DFT results

We ran r²SCAN on NiRhIr6 [Fm-3m] and found that its E_form is 0.02 eV per atom. When Ag3Tl7 [P63mc] is calculated with r²SCAN, the E_form is 0.09 eV per atom. When BeB2Se4 [I-4] is calculated with r²SCAN, the E_form is -0.36 eV per atom. When Cu2InCrS4 [Pm] is calculated with r²SCAN, the E_form is -0.64 eV per atom. In experiments on TiO2 (phase not stated), the formation enthalpy is -944.7 kJ/mol, or -3.264 eV/atom (298 K). We ran r²SCAN on TiO2 [I4/mmm] and found that its E_form is -3.28 eV per atom. When Sc3Be2Si2As [P-6m2] is calculated with r2SCAN+rVV10, the E_form is -0.84 eV per atom. We ran r²SCAN on TlBCl4 [I41/a] and found that its E_form is -1.14 eV per atom. We ran r²SCAN on Li3CaMg2Ge3 [P-4m2] and found that its E_form is -0.43 eV per atom.